First-principles data

[vdW-DF-C09] hexagonal ordered Hf0.5Zr0.5N (space group P-6m2, no. 187), (11-20) face, t_film = 9.4 Å: WF = 3.32 eV
[r²SCAN] rock-salt zirconium nitride, (001) face, t_film = 4.6 Å: WF = 2.59 eV; vs measured: ZrN (Fm-3m): work function 3.9 eV